{"formula": "AgAlSiSe4", "sg": "I-4, tetragonal", "case": "B_Si defect, in the growth that favours it most", "xc": "r2SCAN+rVV10 with HSE06 band edges", "defect formation energy with E_F halfway between the VBM and CBM [eV]": 0.04}